formula & case & functional & remark & net Bader charge on the Ti atom [e] & overall QTAIM (Bader) charge of the ligands [e] & distance the Ti atom is displaced outwards [angstrom] & d_min(Ti–surface) [angstrom] & no. of Ti-surface bonds left \\
\hline
fluorinated anatase TiO2(101), with 10.3 F per nm² & top Ti atom (originally bonded to 4 O and 2 F) carrying 4 NMe2 (the surface has 4 F fewer), 1.16 nm² cell & r²SCAN+rVV10 & a state may be metastable & 2.13 & -1.58 & 1.98 & 2.24 & 2 \\